Computed values

Task: estimate the a dielectric-dependent hybrid with spin–orbit coupling result for LaInO3/BiYO3 on BiYO3(001) (remark: this method failed a lab check: barrier for electrons).
Answer: CBO (BiYO₃ relative to LaInO₃) -0.151 eV